pristine W(110), reaction MoCl5 → MoCl4* + Cl* at a full inhibitor layer of butanethiol (bound by BuSH → C4H9S* + ½ H2; 6.1 per nm²), at a gas pressure of 10 Pa, in a 1.48 nm² simulation cell; transition-state theory on optB88-vdW//r2SCAN+rVV10 (remark: not checked against measurements; each molecule is taken to wait as the bound ion; from a constrained structure, not a true saddle; the adsorbed precursor is ionized, so this holds only at about one per cell; the final products' energy is unknown; the inhibitors move aside, over an unknown barrier; the top may be a constrained point on the way into the layer; with estimated vibrations); lg(r_net / s⁻¹) per site, competing pathways excluded, T = 250 °C: -24.7; lg(r_net / s⁻¹) per site, competing pathways excluded, T = 400 °C: -18.9; lg(r_net / s⁻¹) per site, competing pathways excluded, T = 550 °C: -15.6
amorphous MoO3 slab with a surface OH density of 4.1 per nm², modeling the native oxide on molybdenum, reaction Ru(EtCp)2 → C14H17Ru* + H* (by C-H scission; Ru(EtCp)2 = bis(ethylcyclopentadienyl)ruthenium) at a full inhibitor layer of butylphosphonic acid (bound by BuPO3H2 + OH* → PC4H10O3* + H2O; 3.4 per nm²), at a gas pressure of 10 Pa, in a 1.46 nm² simulation cell; transition-state theory on HSE06-D3(BJ)//r2SCAN+rVV10 (remark: not checked against measurements; a structure isn't fully relaxed; from a constrained structure, not a true saddle; one patch of a glass that a learned potential made; the product can fall back, so it assumes a further step that takes 1 s; with estimated vibrations); lg(r_net / s⁻¹) per site, competing pathways excluded, T = 150 °C: -20.2; lg(r_net / s⁻¹) per site, competing pathways excluded, T = 250 °C: -17.8; lg(r_net / s⁻¹) per site, competing pathways excluded, T = 350 °C: -17.2